Calculations on Ni on Si's site in 4H-SiC (P63mc) (4H polytype, charge -1, spin 3/2, on the hexagonal site of Si, about C3v symmetry, nucleus: C with 4 Si at 1.87 to 1.90 Å, 4.76 Å from the atom with the most spin, mean of 6 alike) with DD-PBE0 on HSE06 geometries yield a carbon-13 contact hyperfine coupling of 3.09 MHz, a b(¹³C) (where A∥ = a + 2b) of 0.90 MHz and a spin-up minus spin-down electron count in the atom's Voronoi cell of 0.021 electrons.